Computed values

Task: estimate the r2SCAN on PBEsol geometries result for random vacancies on the Rh sublattice of cubic RhSi (P213) (6.2 per 100 lattice sites, or 12% of the Rh sites).
Answer: approx. Si share of PDOS(EF) 16 % and approx. Rh share of PDOS(EF) 84 %

Q: What does PBEsol (partly with r2SCAN force constants) + T-matrix and Boltzmann transport give for Mg on Be's site in wurtzite BeO (P63mc) (neutral, 1e20 defects/cm³, 300 K, relaxation-time approximation) (remark: the same calculation in r2SCAN missed its lab check)?
A: The cut-off frequency below which phonon modes account for 50% of the lattice heat conduction is 9.8 THz and the phonon mean free path at 50% cumulative thermal conductivity is 55 nm.

Task: estimate the r2SCAN+rVV10 result for monoclinic P21/c ZrO2 with 3.12% cation-site Be doping and 1.56% of O sites vacant for charge compensation (clamped to the polar phase's (111) plane at 0% biaxial strain, in its own lowest orientation, one quasi-random Zr31BeO63 cell) (remark: not checked against measurements; the monoclinic phase is strongly distorted).
Answer: mean static relative permittivity at constant strain 28.0, static permittivity normal to the film at fixed strain, with its long axis at about 55° to the film's normal, its twofold axis at about 55° to the film's normal and the normal within its acute angle 25.0, direction-averaged optical permittivity 4.82, smallest principal component of the clamped static dielectric tensor 18.2, middle principal static relative permittivity at fixed strain 25.8 and largest eigenvalue of the static dielectric tensor at fixed strain 40.0

Task: estimate the LAK on r2SCAN geometries result for an O atom (bonded to 4 In at 2.10 to 2.24 Å) in In-Ga-Zn oxide (amorphous, 4:1:1 metal atomic ratio) (defect-free, quenched sample 2) (remark: such values missed their lab check; a learned potential made the glass).
Answer: nuclear quadrupole coupling constant C_Q of ¹⁷O -1.81 MHz

Task: estimate the PBEsol result for the band of the scissor of NH2 bonded to Si (one mode per cell) at the reacting site after the step NH3(g) → NH2* + H* (at two bonded surface atoms (bare Si and bare Si)) on H-terminated Si(110) (apart from the reaction site) (1.3 nm² cell) (remark: not checked against measurements; the product may have lower forms).
Answer: IIR per cell (E ⊥ surface) 4.3 km/mol

Q: What does r2SCAN+rVV10 give for a free-standing (100) film of 6 cation layers cut from brookite (Pbca) TiO2 (indexed on a 9.2 × 5.4 × 5.1 Å cell, with 4 H2O taken up on each face per 28 Å² cell) (remark: not checked against measurements; these methods wrongly put other TiO2 phases below rutile)?
A: The energy relative to bulk rutile (P42/mnm) and isolated H2O at 0 K is -317.1 meV per cation and the E_bulk(parent crystal) − E_bulk(rutile, P42/mnm) is -15.8 meV per cation.

Task: estimate the r2SCAN with semicore states result for an O atom (bonded to 2 In and 2 Zn at 2.02 to 2.19 Å) in amorphous InGaZnO4 of low density (5.53 g/cm³) (defect-free, quenched sample 7) (remark: such values missed their lab check; a learned potential made the glass).
Answer: nuclear quadrupole coupling constant C_Q of ¹⁷O 1.44 MHz

Task: estimate the rev-vdW-DF2 result for the band of the bend of OH bonded to Hf and Zr (the 2nd highest in wavenumber of 3 such; one mode per cell) at the reacting site after the step O-H* + HfCl4 → O-HfCl3* + HCl on ZrO2(-111) (monoclinic, hydroxylated, 4.5 bridging OH/nm²) (1.3 nm² cell) (remark: such values missed their lab check in r2SCAN+rVV10; the product may have lower forms; less sure, as it couples to atoms that were held).
Answer: harmonic vibrational frequency 582 cm^-1

Task: estimate the r2SCAN result for a Ga atom (bonded to 4 O; 3.76 Å from the defect) at interstitial H (charge -1; as H on metal; nearest metals Ga at 1.8 Å, In at 1.8 Å, In at 2.9 Å, Ga at 3.0 Å and Ga at 3.3 Å) in a-In-Ga-O (cation ratio In:Ga = 2:1) (remark: not checked against measurements; a learned potential made the glass; usually not the lowest form at this charge; without the cell's charged background, about 0.2 eV higher per unit of positive charge; with the core hole its sign may differ).
Answer: initial-state Ga 1s core-level binding energy shift relative to the Ga average in the defect-free film -0.05 eV and Ga 1s binding energy shift in the initial-state approximation, relative to the same atom without the defect -0.01 eV

Q: What does HSE06 ΔSCF give for an O atom (bonded to 1 H at 0.97 Å, 1 Zn at 2.03 Å and 2 In at 2.12 to 2.33 Å; bonded to the added H; 5.4 Å into the amorphous InGaZnO4 from the interface) at Al on Ga's site with added H (charge +1; 6.1 Å into the amorphous InGaZnO4 from the interface) in a stack of HfO2 on InGaZnO4 (both amorphous) (remark: atoms' shifts narrowly missed their lab check; one small model of the interface)?
A: The ΔBE(O 1s) vs. the interior mean of defect-free amorphous InGaZnO4 is 2.12 eV.

Task: estimate the HSE06-D3(BJ)//r2SCAN+rVV10 result for the reaction H* + H* → H2(g) (recombinative desorption) at two neighbouring top atoms (Ga-H and Ga-H) on H-terminated Al0.25Ga0.75N(0001) (H on three top atoms in four, 1.04 nm² cell) (remark: not checked against measurements; one random arrangement of the alloy).
Answer: reaction energy to the separated products 2.56 eV, ΔE_rxn (adsorbed products, before desorption) 2.28 eV and E_des of the gaseous product 0.28 eV

Task: estimate the optB88-vdW//rev-vdW-DF2 result for Cl-adatom-covered C49-TiSi2(021) (Si-terminated, axes a < c < b) (1.36 nm² cell) (remark: not checked against measurements; the surface itself rearranges; at best metastable in rev-vdW-DF2; may be far too high, as forms that rebuild the surface were set aside).
Answer: integral formation energy per adsorbate at 11.1 nm⁻², referred to gaseous Cl2 -1.92 eV